Calculated properties

r²SCAN predicts that GaAgSc in P6₃/mmc has a plasma frequency of 5.14 eV, a rms Fermi velocity of 5.68 ×10⁵ m/s, a resistivity times mean free path of 11.4 ×10⁻¹⁶ Ω m², a lowest plasma frequency of 4.19 eV, a highest plasma frequency of 6.64 eV and a resistivity times mean free path along best axis of 7.33 ×10⁻¹⁶ Ω m².
r²SCAN gives Ag₂Pd₆P in Fm3̄m a plasma frequency of 4.26 eV, a rms Fermi velocity of 5.64 ×10⁵ m/s and a resistivity times mean free path of 15.9 ×10⁻¹⁶ Ω m².
r²SCAN predicts that Ni3Ga2Al in P4/mmm has a plasma frequency of 6.92 eV, a rms Fermi velocity of 7.37 ×10⁵ m/s, a resistivity times mean free path of 7.72 ×10⁻¹⁶ Ω m², a lowest plasma frequency of 6.59 eV, a highest plasma frequency of 7.08 eV and a resistivity times mean free path along best axis of 7.39 ×10⁻¹⁶ Ω m².
r²SCAN+rVV10 predicts that PtLa₄TeSe₂ in P2/m has a plasma frequency of 2.46 eV, a rms Fermi velocity of 3.30 ×10⁵ m/s, a resistivity times mean free path of 29.2 ×10⁻¹⁶ Ω m², a lowest plasma frequency of 1.81 eV, a highest plasma frequency of 2.82 eV and a resistivity times mean free path along best axis of 23.0 ×10⁻¹⁶ Ω m².
r²SCAN gives Ga₄RhSc in Cmcm a plasma frequency of 4.68 eV, a rms Fermi velocity of 6.81 ×10⁵ m/s, a resistivity times mean free path of 16.1 ×10⁻¹⁶ Ω m², a lowest plasma frequency of 3.33 eV, a highest plasma frequency of 5.82 eV and a resistivity times mean free path along best axis of 10.4 ×10⁻¹⁶ Ω m².
r²SCAN gives AlZnPd in I4mm a plasma frequency of 6.90 eV, a rms Fermi velocity of 9.73 ×10⁵ m/s, a resistivity times mean free path of 10.5 ×10⁻¹⁶ Ω m², a lowest plasma frequency of 5.81 eV, a highest plasma frequency of 7.39 eV and a resistivity times mean free path along best axis of 9.25 ×10⁻¹⁶ Ω m².
r²SCAN predicts that Pd₂Mg₃La in C2/m has a plasma frequency of 3.80 eV, a rms Fermi velocity of 5.09 ×10⁵ m/s, a resistivity times mean free path of 18.3 ×10⁻¹⁶ Ω m², a lowest plasma frequency of 3.27 eV, a highest plasma frequency of 4.42 eV and a resistivity times mean free path along best axis of 13.7 ×10⁻¹⁶ Ω m².
r²SCAN predicts that Al₄Ga₃MgLa₂ in P4̄m2 has a plasma frequency of 3.89 eV, a rms Fermi velocity of 4.55 ×10⁵ m/s, a resistivity times mean free path of 16.4 ×10⁻¹⁶ Ω m², a lowest plasma frequency of 3.53 eV, a highest plasma frequency of 4.52 eV and a resistivity times mean free path along best axis of 12.3 ×10⁻¹⁶ Ω m².